DFT results

crystal  symmetry  method  result
CaVRh2  P4/mmm  DFT-r2SCAN  product of resistivity and electron mean free path along the least favourable axis 20.1 ×10⁻¹⁶ Ω m²; transport spin polarization -34 %
CaCu2Ga5  Immm  DFT-r2SCAN  product of resistivity and electron mean free path along the least favourable axis 18.6 ×10⁻¹⁶ Ω m²